Task: estimate the ωB97M-V//ωB97X-D3(BJ) result for the BO + F channel of gas-phase BOF dissociation (remark: not checked against measurements).
Answer: dissociation energy at 0 K 6.98 eV